DFT results

crystal, symmetry, case, theory, remark, result
missing zirconium atom on the L12 Al3Zr(100) surface terminated by a mixed aluminum–zirconium layer, -, "most stable termination, unreconstructed", PBEsol, not checked against measurements, "effective formation energy (stoichiometric bulk reference, 300 °C) 0.66 eV"
Ni vacancy on Si-terminated fluorite NiSi2(311), -, "most stable termination, unreconstructed", r2SCAN, not checked against measurements; its lowest form is Si vacancy plus Si on Ni's site; which defect holds an off-stoichiometry is unsure; a lower form of the defect may exist; may depend on the cell's size; this ideal face wouldn't be stable in equilibrium, "effective formation energy (stoichiometric bulk reference, 300 °C) -0.54 eV"
AuAl, P21/m, "Au-Al divacancy, cell with β = 92°", r2SCAN, this method missed its lab check on diffusion in compounds, "effective energy of formation of the defect at 300 °C, stoichiometric crystal 1.35 eV"
Ti5Si3 (titanium silicide), P63/mcm, Si–vacancy pair on the Ti sublattice, RPBE, the same calculation in r2SCAN missed its lab check on diffusion in compounds; uses lower magnetic states in which it wasn't relaxed, "effective energy of formation of the defect at 300 °C, stoichiometric crystal 5.67 eV"
RhAl, Pm-3m, Rh-Al divacancy, PBEsol, the same calculation in r2SCAN missed its lab check on diffusion in compounds, "effective energy of formation of the defect at 300 °C, stoichiometric crystal 2.08 eV"
intermetallic Al2Y, Fd-3m, Y vacancy, r2SCAN, this method missed its lab check on diffusion in compounds, "effective energy of formation of the defect at 300 °C, stoichiometric crystal 1.68 eV"
vacancy on the Rh sublattice at the Rh/Si-terminated (100) facet of RhSi (B20), -, "most stable termination, unreconstructed", RPBE, not checked against measurements, "effective formation energy (stoichiometric bulk reference, 300 °C) 1.02 eV"
Si adatom on the Si-terminated (211) surface of CuAl2-type Ta2Si, -, lowest-energy surface reconstruction found within the (1×1) cell, r2SCAN, not checked against measurements; this form of the face wouldn't be stable in equilibrium, "effective formation energy (stoichiometric bulk reference, 300 °C) -0.19 eV"
HfSi2, Cmcm, interstitial Si, RPBE, not checked against measurements, "effective energy of formation of the defect at 300 °C, stoichiometric crystal 3.30 eV"
Hf2Si (hafnium silicide), I4/mcm, Si–vacancy pair on the Hf sublattice, PBEsol, the same calculation in r2SCAN missed its lab check on diffusion in compounds, "effective energy of formation of the defect at 300 °C, stoichiometric crystal 5.90 eV"
Re2Al, I4/mmm, Re on Al's site paired with one Al vacancy, r2SCAN, this method missed its lab check on diffusion in compounds; uses lower magnetic states in which it wasn't relaxed, "effective energy of formation of the defect at 300 °C, stoichiometric crystal 4.01 eV"
Si monovacancy on C49 ZrSi2(130) with Si termination, -, "most stable termination, unreconstructed", PBEsol, not checked against measurements; this ideal face wouldn't be stable in equilibrium, "effective formation energy (stoichiometric bulk reference, 300 °C) -0.15 eV"
TiSi2 (titanium silicide), Cmcm, V_Ti–V_Si complex, PBEsol, the same calculation in r2SCAN missed its lab check on diffusion in compounds, "effective energy of formation of the defect at 300 °C, stoichiometric crystal 2.20 eV"
Au vacancy on Al/Au-terminated fluorite AuAl2(110), -, ideal bulk termination, r2SCAN, not checked against measurements; its lowest form is Al vacancy plus Al on Au's site; may depend on the cell's size; this ideal face wouldn't be stable in equilibrium, "effective formation energy (stoichiometric bulk reference, 300 °C) 1.23 eV"
single Si adatom on the Hf/Si-terminated surface of the FeB-type HfSi(001) slab, -, "most stable termination, unreconstructed", PBEsol, not checked against measurements; this ideal face wouldn't be stable in equilibrium, "effective formation energy (stoichiometric bulk reference, 300 °C) -0.44 eV"
intermetallic Ni2Al3, P-3m1, Ni vacancy, RPBE, the same calculation in r2SCAN missed its lab check on diffusion in compounds, "effective energy of formation of the defect at 300 °C, stoichiometric crystal 0.69 eV"
the Al vacancy on Al-terminated L12 Al3Sc(110), -, "ideal cut, lowest-energy termination", RPBE, not checked against measurements, "effective formation energy (stoichiometric bulk reference, 300 °C) 0.31 eV"
Mo5Si3, I4/mcm, Mo on Si's site paired with one Si vacancy, r2SCAN, this method missed its lab check on diffusion in compounds, "effective energy of formation of the defect at 300 °C, stoichiometric crystal 2.59 eV"
YSi, Cmcm, Y vacancy, RPBE, the same calculation in r2SCAN missed its lab check on diffusion in compounds, "effective energy of formation of the defect at 300 °C, stoichiometric crystal 1.92 eV"
the Ti vacancy on Al-terminated L10 TiAl(100), -, "ideal cut, lowest-energy termination", PBEsol, not checked against measurements; its lowest form is Al vacancy plus Al on Ti's site; uses lower magnetic states in which it wasn't relaxed, "effective formation energy (stoichiometric bulk reference, 300 °C) 1.10 eV"
aluminum adatom on the aluminum-terminated (103) face of D0_22-type Al3Nb, -, "most stable termination, unreconstructed", PBEsol, not checked against measurements; uses lower magnetic states in which it wasn't relaxed; this ideal face wouldn't be stable in equilibrium, "effective formation energy (stoichiometric bulk reference, 300 °C) 0.10 eV"
intermetallic Al3Ti, I4/mmm, "Al self-interstitial, D0₂₂ phase", r2SCAN, not checked against measurements, "effective energy of formation of the defect at 300 °C, stoichiometric crystal 2.26 eV"
TaSi2 (tantalum silicide), P6222, V_Ta–V_Si complex, PBEsol, the same calculation in r2SCAN missed its lab check on diffusion in compounds, "effective energy of formation of the defect at 300 °C, stoichiometric crystal 4.12 eV"
the W adatom on Si-terminated W5Si3-type W5Si3(101), -, top atoms shifted to the lowest form found in the cut's own cell, RPBE, not checked against measurements; its lowest form is W on Si's site plus Si adatom; uses lower magnetic states in which it wasn't relaxed, "effective formation energy (stoichiometric bulk reference, 300 °C) 0.31 eV"